Compound	Space group	Method	Remark	Result
K2VS2F	P-3m1	HSE06 hybrid DFT	-	computed least direct gap 2.17 eV
monoclinic AlNbO4	C2/m	HSE06 hybrid DFT	-	computed least direct gap 5.37 eV
RbNd$_2$AgS$_4$	Cmcm, #63	HSE06 hybrid DFT	4f levels left out	computed least direct gap 2.27 eV; computed band gap with spin-orbit coupling 2.12 eV
Rb2MnF8	Pnma	HSE06 hybrid DFT	-	computed least direct gap 2.10 eV; computed band gap with spin-orbit coupling 2.10 eV